{"formula": "H/Si(111) at a coverage of one H on every top-layer Si atom", "case": "etch step (*Si)SiBr3 + H(g) → *Si• + SiHBr3(g) (H• breaking the last Si-Si back bond), supercell cross-section 1.15 nm²", "xc": "rev-vdW-DF2//r²SCAN+rVV10", "remark": "not checked against measurements", "reaction energy ΔEr (free reactants → free products) [eV]": -0.79, "energy change on forming the adsorbed products from the separated reactants [eV]": -1.16, "desorption energy E_des of the volatile product [eV]": 0.37}